| Crystal | System | Theory | Remark | Average ICOHP(O–Si) (added O bound to 2 Si, one or more of which sit over 0.6 Å above it) [eV] | Average ICOBI-derived bond order between added O and its bonded Si neighbors (2 in all, at least one more than 0.6 Å above it) |
|---|---|---|---|---|---|
| initially bare NiSi(010), in the setting Pnma, whose b is the shortest axis, after adsorbing 21.3 O per nm² | 1.13 nm² cell | r²SCAN+rVV10 | a rebuilt layer, which a real surface needn't reach; from a provisional projection; the starting surface has a lower form | -8.59 | 0.73 |